Computed values

Formula; Symmetry; Case; Functional; Remark; Result
rhombohedral AsGaInSb; R3m, #160; (11-20) surface, 8.8 Å film; GGA-PBE; -; specific surface energy 0.29 J/m²
Zr3Cu2Zn; Fd-3m; neutral O interstitial, 24-atom cell, from the pure elements; LDA; doubtful: it includes the strain energy of another functional's geometry; formation enthalpy -7.02 eV